| Formula | Case | Functional | Remark | Result |
|---|---|---|---|---|
| the reaction Mo(NH3)(CO)3* → Mo(CO)3* + NH3* on Mo/N-terminated β-Mo2N(001) | - | harmonic transition-state theory on optB88-vdW//rev-vdW-DF2 | the same calculation in rev-vdW-DF2 missed its lab check on barriers | log10 k_fwd (s⁻¹) at 200 °C 5.0; log10 k_fwd (s⁻¹) at 300 °C 6.6; log10 k_fwd (s⁻¹) at 400 °C 7.8 |
| the reaction SiCl(CH3)3* → SiCl(CH3)2* + CH3* on Mo(110) | - | harmonic transition-state theory on rev-vdW-DF2 | this method missed its lab check on barriers; the path may rise further; only an estimate, as no saddle converged; a reactant or product has no intact minimum; further bonds break past the saddle | log10 k_fwd (s⁻¹) at 200 °C 7.5; log10 k_fwd (s⁻¹) at 300 °C 8.2; log10 k_fwd (s⁻¹) at 400 °C 8.7; log10 of the reactive uptake coefficient per gas-surface collision at T = 300 °C -2.1 |
| low-density amorphous InGaZnO₄ (5.53 g/cm³) | Ga atom (bonded to 3 O and 1 H; to 4 O without the defect; 1.70 Å from the defect) at an O vacancy holding one H (charge -1; as H on metal; the missing O was bonded to 1 Ga and 2 Zn; nearest metals Zn at 1.8 Å, Zn at 2.5 Å, Ga at 2.7 Å, Zn at 3.4 Å and Ga at 3.8 Å) | r2SCAN meta-GGA | not checked against measurements; a learned potential made the glass; metals trap two of the electrons, and in HSE06 such forms are almost never as stable as charge +1; without the cell's charged background, about 0.2 eV higher per unit of positive charge; with the core hole its sign may differ | initial-state Ga 1s binding energy relative to the average for gallium in the defect-free film -0.11 eV; ΔEB(Ga 1s, initial state) with respect to the same site in the defect-free cell 0.56 eV |
| HfO₂, o-phase, Pbca, antipolar | pinned to the (101) surface mesh of the polar phase at -2% biaxial strain, own lowest-energy film orientation | r2SCAN meta-GGA | not checked against measurements | min(apc, bpc, cpc) 4.929 angstrom; intermediate pseudocubic lattice constant 5.050 angstrom; largest pseudocubic lattice parameter 5.224 angstrom |